With PET-MAD-S 1.6 (machine-learned potential), we obtain for tetragonal Ag3 K4 Li1 Se4 (I-42m) a polycrystalline shear wave velocity of 1.829 km s⁻¹ and a Debye temperature from elastic constants of 205.0 K.
With PET-MAD-S 1.6 (machine-learned potential), we obtain for rhombohedral As1 H3 K3 Na3 P2 (R3) a polycrystalline shear wave velocity of 2.358 km s⁻¹ and a Debye temperature from elastic constants of 274.0 K.
Calculations on trigonal Co1 Fe1 Mn2 Ni8 (P-31m) with r2SCAN yield a polycrystalline shear wave velocity of 2.998 km s⁻¹ and a Debye temperature from elastic constants of 447.2 K.
Calculations on RuCo2NiPtAl5 (Amm2) with PET-OMat-S (machine-learned potential) yield a polycrystalline shear wave velocity of 3.130 km s⁻¹ and a Debye temperature from elastic constants of 445.5 K.
Calculations on tetragonal Co1 Fe6 Mn3 Ni6 (I4mm) with MEAM (force field) yield a polycrystalline shear wave velocity of 2.714 km s⁻¹ and a Debye temperature from elastic constants of 401.3 K.
Calculations on triclinic Ca4 In2 Pd1 Pt3 (P1) with r2SCAN yield a polycrystalline shear wave velocity of 1.963 km s⁻¹ and a Debye temperature from elastic constants of 231.1 K.
With EAM (force field), we obtain for tetragonal Ag1 Au3 Pd20 (I4/mmm) a polycrystalline shear wave velocity of 1.852 km s⁻¹ and a Debye temperature from elastic constants of 252.3 K.
With PET-OMAD-S (machine-learned potential), we obtain for monoclinic Bi1 In6 S12 Sb1 (Pm) a polycrystalline shear wave velocity of 1.887 km s⁻¹ and a Debye temperature from elastic constants of 219.9 K.